formula & case & theory & remark & result \\
\hline
α-cristobalite SiO2(101) with 4.9 single silanols per nm² & band of the symmetric C-H stretch of CH3 bonded to N (4 modes per cell) at the reacting site after the step O-SiMe3* + SiH(NMe2)3 → O-SiH(NMe2)2* + SiMe3(NMe2) (earlier: SiMe3(NMe2) binds at O-H and loses NMe2 as HNMe2), 1.6 nm² cell & r²SCAN+rVV10 & such values missed their lab check in r2SCAN+rVV10; the product may have lower forms & harmonic wavenumber of the band's lowest mode 2962 cm-1; harmonic wavenumber of the band's highest mode 2976 cm-1; harmonic wavenumber (as seen by a field normal to the surface) 2971 cm-1; harmonic wavenumber (as seen by a field parallel to the surface) 2966 cm-1 \\
otherwise pristine 2×1-reconstructed silicon (001) surface & band of the bend of SiH bonded to Ge and two Si (2 modes per cell) at the reacting site after the step SiH2* → SiH* + H* (bridging neighbouring atoms of two dimers in one row (Ge and Ge)), cell area 2.4 nm² & r²SCAN+rVV10 & the product may have lower forms & harmonic wavenumber of the band's lowest mode 599 cm-1; harmonic wavenumber of the band's highest mode 630 cm-1 \\
(0001)-oriented β-Si$_3$N$_4$ with 6.0 NH$_2$ and 6.0 NH surface species per nm² & band of the symmetric N-H stretch of weakly hydrogen-bonded NH2 bonded to Hf and Si (2 modes per cell) at the reacting site after the step N-HfCl3* + N2H4 → N-HfCl2(NHNH2)* + HCl (earlier: HfCl4 binds at N-H and loses Cl as HCl), cell area 1.5 nm² & r²SCAN+rVV10 & such values missed their lab check in r2SCAN+rVV10; the product may have lower forms & harmonic wavenumber of the band's lowest mode 3416 cm-1; harmonic wavenumber of the band's highest mode 3446 cm-1; harmonic wavenumber (as seen by a field normal to the surface) 3418 cm-1; harmonic wavenumber (as seen by a field parallel to the surface) 3444 cm-1 \\
pristine Ru(0001) slab & band of the antisymmetric deformation of CH3 bonded to C (mixed with the bend of CH bonded to two C and Ru; the highest in wavenumber of 3 such; 7 modes per cell) at the reacting site after the step Cu(acac)2 → Cu(acac)* + acac*, cell area 1.0 nm² & r²SCAN+rVV10 & such values missed their lab check in r2SCAN+rVV10; the product may have lower forms & harmonic wavenumber of the band's lowest mode 1429 cm-1; harmonic wavenumber of the band's highest mode 1502 cm-1 \\
Mo(110)-(2×1)-O with O in threefold hollows at half-monolayer coverage & band of the antisymmetric C-H stretch of CH3 bonded to N (3 modes per cell) at the reacting site after the step SiMe3(NMe2) → SiMe3* + NMe2*, cell area 1.1 nm² & r²SCAN+rVV10 & such values missed their lab check in r2SCAN+rVV10; the product may have lower forms & harmonic wavenumber of the band's lowest mode 3051 cm-1; harmonic wavenumber of the band's highest mode 3066 cm-1 \\
Ge(110) slab with H atoms on the remaining surface sites & band of the bend of GeH bonded to three Ge (4 modes per cell) beside the reacting site before the step B2H6(g) → BH3* + BH3(g) (at two bonded surface atoms (bare Ge and bare Ge)), cell area 1.4 nm² & r²SCAN+rVV10 & - & harmonic wavenumber of the band's lowest mode 540 cm-1; harmonic wavenumber of the band's highest mode 588 cm-1 \\